dipotassium hexachlororhenate (Fm-3m, no. 225), keeping the K$_2$ReBr$_6$ lattice by DFT-PBE -> net magnetization 0.3 μ_B/atom
Ru$_3$Ni (Immm, no. 71), at a pressure of 4.5 GPa by SevenNet-l3i5 (machine-learned potential) (remark: doubtful: it relaxed to a cell whose proportions differ from the given one's by over 8%) -> volume per atom 13 A^3/atom
NbFe$_6$Ge$_6$ (P6/mmm, no. 191), under +1.5% shear between [1-100] and [0001] by PET-OMat-S (machine-learned potential) -> E$_{strain}$ 0.681 meV per atom, shear stress 1.058 GPa
orthorhombic dicadmium stannate by DFT-PBE -> computed lowest direct band-gap energy E$_{dir}$ 0.456 eV
rock-salt vanadium(III) nitride (Fm-3m, no. 225) by DFT (LDA) -> D(E) averaged from about 0.2 eV below to about 0.2 eV above E$_F$ 0.790 states/eV per atom, average electron speed at the Fermi level 4.714 10⁵ m/s
HgB$_2$TiO$_6$ (R-3, no. 148) by DFT-PBEsol -> computed energy gap 2.1 eV
Pb$_2$CdS$_2$Se (P3m1, no. 156) by PET-OMat-S (machine-learned potential) -> E$_{form}$ -0.5 eV/atom
TiAgGa$_2$ (Fm-3m, no. 225) by DFT-PBE -> net magnetization 0.2 μ_B/atom
VSSe, two-dimensional (2D) nanosheet by DFT-PBEsol -> net magnetization 0.1 μ_B/atom
YLuO$_3$ (P6$_3$/mmc, no. 194) by DFT-HSE06 -> computed energy gap 4.8 eV
NaCuZnTe2 (P-4m2) by PET-OMat-S (machine-learned potential) -> stiffness matrix element C11 66.56 GPa, stiffness matrix element C12 20.48 GPa, stiffness matrix element C13 27.08 GPa, stiffness matrix element C33 64.09 GPa, stiffness matrix element C44 -11.36 GPa
AlGa3O6 (Pm) by DFT-PBEsol -> cell parameter a 5.427 Å, lattice parameter b 3.115 Å, unit cell dimension c 6.204 Å, crystal density 5.494 g cm⁻³, ⟨d$_{NN}$⟩ 1.915 Å, interaxial angle β in the conventional cell 106.9 °
Ba$_3$Sn$_2$RuO$_9$ (P-3m1, no. 164) by DFT-r2SCAN -> net magnetization 0.1 μ_B/atom
VF2 (P42/mnm), -0.5% biaxial strain in the (001) plane by PBE+U -> average electron effective mass 0.54 m_e
Li2PdO2 (Immm), +2% biaxial strain in the (100) plane by RPBE (remark: without LO-TO splitting) -> maximum zone-center phonon frequency (no LO-TO splitting) 536 cm^-1
GaLu$_3$O$_6$ (R3, no. 146), keeping the GaSc$_3$O$_6$ lattice by DFT-r2SCAN -> ⟨d$_{NN}$⟩ 1.989 Å, Lu-site bond length averaged over the 6 nearest neighbours 2.168 Å
BiSb$_3$Se$_3$Te$_3$, two-dimensional (2D) nanosheet, in-plane uniaxial ε = +3%, ⊥ shortest lattice translation by HSE06@PBE -> computed energy gap 1.0 eV
FeCoNi$_2$B$_4$ (Pm, no. 6) by SevenNet-l3i5 (machine-learned potential) -> lowest q = 0 optical phonon frequency ν$_{opt}$ (minus sign if imaginary) 128.3 cm^-1
HfPtS$_2$Se$_2$ (P2/m, no. 10) by rVV10 -> cell parameter a 6.000 Å, lattice parameter b 3.726 Å, unit cell dimension c 6.167 Å, crystal density 7.201 g cm⁻³, ⟨d$_{NN}$⟩ 2.528 Å, interaxial angle β in the conventional cell 94.88 °
W$_4$Se$_7$Te (P3m1, no. 156) by GFN1-xTB (tight binding) -> computed energy gap 0.9 eV
In$_2$TeSe (Cm, no. 8) by B3LYP (remark: doubtful: it includes the strain energy of another functional's geometry) -> ΔE relative to the Cm ordered structure (48% unlike pairs) 9.691 meV per atom
Mn2OTe (Pmm2) by DFT-PBEsol -> E$_{form}$ -0.7 eV/atom
Y$_3$CdAlS$_7$ (P6$_3$, no. 173), +1.5% biaxial strain parallel to (0001) by PET-MAD-S 1.6 (machine-learned potential) -> volume per atom 22 A^3/atom
TaNb$_2$AsO$_{10}$ (Pm, no. 6), ε_[010] = -2%, uniaxial by PET-OMAD-S (machine-learned potential) -> E$_{strain}$ 3.459 meV per atom, uniaxial stress (tension positive) -4.126 GPa